| compound | system | method | remark | result |
|---|---|---|---|---|
| sublimation Zn2(C7H12NS2)4(s) → Zn2(C7H12NS2)4(g) (C7H12NS2 has SMILES S=C([S-])N1CCCCCC1) | molecular crystal, space group P21/c, 2 formula units per primitive cell | PBE0-D4//rev-vdW-DF2 | the same calculation in rev-vdW-DF2 missed its lab check on differences between like compounds | vibrationless sublimation energy Δ_subE at 0 K 257.6 kJ/mol; approximate solid-to-gas enthalpy change at 298 K (static energy change − 2RT) 252.7 kJ/mol; van der Waals (D4) contribution to the static-lattice sublimation energy 265.7 kJ/mol |
| solid Zr(hmds)2Cl2 | molecular crystal, space group P212121, 4 formula units per primitive cell, hypothetical packing copied from the Ti analogue | r2SCAN+rVV10//rev-vdW-DF2 | the same calculation in rev-vdW-DF2 missed its lab check on differences between like compounds; the real compound may be bridged, and far less volatile | vibrationless sublimation energy Δ_subE at 0 K 117.0 kJ/mol; approximate solid-to-gas enthalpy change at 298 K (static energy change − 2RT) 112.1 kJ/mol |
| the sublimation 1/3 Cu3(C5H7N2)3(s) → CuC5H7N2(g) (C5H7N2 has SMILES Cc1cc(C)[n-]n1) | molecular crystal, space group P-1, 2 formula units per primitive cell | r2SCAN-D4//rev-vdW-DF2 | the same calculation in rev-vdW-DF2 missed its lab check on differences between like compounds | vibrationless sublimation energy Δ_subE at 0 K 360.7 kJ/mol; approximate solid-to-gas enthalpy change at 298 K (static energy change − 2RT) 355.8 kJ/mol |
| vaporization of 1/2 Ta2I10(s) as TaI5(g) | molecular crystal, space group P-1, 1 formula unit per primitive cell, hypothetical packing copied from the Nb analogue | PBE0-D4//rev-vdW-DF2 | the same calculation in rev-vdW-DF2 missed its lab check on differences between like compounds | vibrationless sublimation energy Δ_subE at 0 K 145.3 kJ/mol; sublimation enthalpy ΔH_sub at 298 K 140.4 kJ/mol |
| sublimation Al2(C7H8NO)2(Me)4(s) → Al2(C7H8NO)2(Me)4(g) (C7H8NO has SMILES CC([O-])c1ccccn1) | molecular crystal, space group P2/c, 2 formula units per primitive cell, hypothetical packing copied from the Ga analogue | r2SCAN-D4//rev-vdW-DF2 | the same calculation in rev-vdW-DF2 missed its lab check on differences between like compounds | vibrationless sublimation energy Δ_subE at 0 K 150.5 kJ/mol; approximate solid-to-gas enthalpy change at 298 K (static energy change − 2RT) 145.5 kJ/mol; van der Waals (D4) contribution to the static-lattice sublimation energy 90.7 kJ/mol |
| solid Ru(C11H18)(cod) (C11H18 has SMILES C=C(CC(C)=C([CH2-])C)[C-](C)C) | molecular crystal, space group P21/c, 4 formula units per primitive cell | rev-vdW-DF2 | this method missed its lab check on differences between like compounds; this functional's sublimation energies depend on the pseudopotentials | vibrationless sublimation energy Δ_subE at 0 K 125.9 kJ/mol; approximate solid-to-gas enthalpy change at 298 K (static energy change − 2RT) 120.9 kJ/mol; energy cost of breaking up the lattice into free molecules without geometry relaxation 126.9 kJ/mol; ΔE_relax (isolated molecule, crystal geometry → optimized geometry) -1.1 kJ/mol |
| sublimation 1/2 Al2(NHtBu)2Cl4(s) → AlC4Cl2H10N(g) | molecular crystal, space group P21/c, 2 formula units per primitive cell, hypothetical packing copied from the Ga analogue | r2SCAN+rVV10//rev-vdW-DF2 | the same calculation in rev-vdW-DF2 missed its lab check on differences between like compounds | vibrationless sublimation energy Δ_subE at 0 K 209.6 kJ/mol; sublimation enthalpy ΔH_sub at 298 K 203.5 kJ/mol |
| solid Ti(C13H28N3)(C5H5)2 (C13H28N3 has SMILES CC(C)N=C([N-]C(C)C)N(C(C)C)C(C)C) | molecular crystal, space group P21/c, 4 formula units per primitive cell | r2SCAN-D4//rev-vdW-DF2 | the same calculation in rev-vdW-DF2 missed its lab check on differences between like compounds | vibrationless sublimation energy Δ_subE at 0 K 123.1 kJ/mol; approximate solid-to-gas enthalpy change at 298 K (static energy change − 2RT) 118.2 kJ/mol; van der Waals (D4) contribution to the static-lattice sublimation energy 85.6 kJ/mol |
| solid C9H27B3N6 (SMILES CN(C)B1N(C)B(N(C)C)N(C)B(N(C)C)N1C) | molecular crystal, space group P-1, 2 formula units per primitive cell | rev-vdW-DF2 | this method missed its lab check on differences between like compounds; this functional's sublimation energies depend on the pseudopotentials | vibrationless sublimation energy Δ_subE at 0 K 119.6 kJ/mol; approximate solid-to-gas enthalpy change at 298 K (static energy change − 2RT) 114.6 kJ/mol; energy cost of breaking up the lattice into free molecules without geometry relaxation 121.9 kJ/mol; ΔE_relax (isolated molecule, crystal geometry → optimized geometry) -2.3 kJ/mol |
| solid Sn(C6H11S)4 (C6H11S has SMILES [S-]C1CCCCC1) | molecular crystal, space group P42/n, 2 formula units per primitive cell | PBE0-D4//rev-vdW-DF2 | the same calculation in rev-vdW-DF2 missed its lab check on differences between like compounds | vibrationless sublimation energy Δ_subE at 0 K 155.0 kJ/mol; sublimation enthalpy ΔH_sub at 298 K 153.4 kJ/mol; van der Waals (D4) contribution to the static-lattice sublimation energy 181.2 kJ/mol |
| solid In2(tmeda)(Me)6 | molecular crystal, space group P21/c, 2 formula units per primitive cell, hypothetical packing copied from the Ga analogue | rev-vdW-DF2 | this method missed its lab check on differences between like compounds; the real compound may be bridged, and far less volatile; this functional's sublimation energies depend on the pseudopotentials | vibrationless sublimation energy Δ_subE at 0 K 122.0 kJ/mol; sublimation enthalpy ΔH_sub at 298 K 115.3 kJ/mol; energy cost of breaking up the lattice into free molecules without geometry relaxation 143.6 kJ/mol; ΔE_relax (isolated molecule, crystal geometry → optimized geometry) -21.6 kJ/mol |
| the sublimation 1/2 Nb2(C6H7P)4Cl8(s) → NbC12Cl4H14P2(g) (C6H7P has SMILES Pc1ccccc1) | molecular crystal, space group Pbca, 4 formula units per primitive cell | r2SCAN-D4//rev-vdW-DF2 | the same calculation in rev-vdW-DF2 missed its lab check on differences between like compounds | vibrationless sublimation energy Δ_subE at 0 K 175.0 kJ/mol; approximate solid-to-gas enthalpy change at 298 K (static energy change − 2RT) 170.0 kJ/mol |
| sublimation Al2(C5H8N3)2(Me)4(s) → Al2(C5H8N3)2(Me)4(g) (C5H8N3 has SMILES C1CN2CC[N-]C2=N1) | molecular crystal, space group P-1, 2 formula units per primitive cell, an ordered model of a disordered crystal | PBE0-D4//rev-vdW-DF2 | the same calculation in rev-vdW-DF2 missed its lab check on differences between like compounds | vibrationless sublimation energy Δ_subE at 0 K 133.9 kJ/mol; approximate solid-to-gas enthalpy change at 298 K (static energy change − 2RT) 129.0 kJ/mol; van der Waals (D4) contribution to the static-lattice sublimation energy 141.6 kJ/mol |
| solid Ti(C6H6NO)2(OiPr)2 (C6H6NO has SMILES [O-]Cc1ccccn1) | molecular crystal, space group P21/c, 4 formula units per primitive cell | r2SCAN-D4//rev-vdW-DF2 | the same calculation in rev-vdW-DF2 missed its lab check on differences between like compounds | vibrationless sublimation energy Δ_subE at 0 K 148.1 kJ/mol; approximate solid-to-gas enthalpy change at 298 K (static energy change − 2RT) 143.2 kJ/mol; van der Waals (D4) contribution to the static-lattice sublimation energy 80.3 kJ/mol |
| solid Zr(thd)3(NO3) | molecular crystal, space group P-1, 2 formula units per primitive cell, hypothetical packing copied from the Hf analogue, an ordered model of a disordered crystal | r2SCAN-D4//rev-vdW-DF2 | the same calculation in rev-vdW-DF2 missed its lab check on differences between like compounds | vibrationless sublimation energy Δ_subE at 0 K 146.6 kJ/mol; approximate solid-to-gas enthalpy change at 298 K (static energy change − 2RT) 141.6 kJ/mol; van der Waals (D4) contribution to the static-lattice sublimation energy 108.9 kJ/mol |
| solid-phase GeCl4 | molecular crystal, space group P21/c, 4 formula units per primitive cell | r2SCAN+rVV10//rev-vdW-DF2 | the same calculation in rev-vdW-DF2 missed its lab check on differences between like compounds | vibrationless sublimation energy Δ_subE at 0 K 51.2 kJ/mol; sublimation enthalpy ΔH_sub at 298 K 46.2 kJ/mol |
| sublimation of crystalline Al2Br6 as intact molecules | molecular crystal, space group P21/c, 2 formula units per primitive cell | r2SCAN-D4//rev-vdW-DF2 | the same calculation in rev-vdW-DF2 missed its lab check on differences between like compounds | vibrationless sublimation energy Δ_subE at 0 K 79.9 kJ/mol; sublimation enthalpy ΔH_sub at 298 K 75.1 kJ/mol; van der Waals (D4) contribution to the static-lattice sublimation energy 50.7 kJ/mol |
| solid Rh(C15H23Si2)(cod) (C15H23Si2 has SMILES C[Si](C)(C)c1cc([Si](C)(C)C)[c-]2ccccc12) | molecular crystal, space group P21/c, 4 formula units per primitive cell, hypothetical packing copied from the Co analogue | rev-vdW-DF2 | this method missed its lab check on differences between like compounds; this functional's sublimation energies depend on the pseudopotentials | vibrationless sublimation energy Δ_subE at 0 K 128.2 kJ/mol; approximate solid-to-gas enthalpy change at 298 K (static energy change − 2RT) 123.3 kJ/mol; energy cost of breaking up the lattice into free molecules without geometry relaxation 145.8 kJ/mol; ΔE_relax (isolated molecule, crystal geometry → optimized geometry) -17.6 kJ/mol |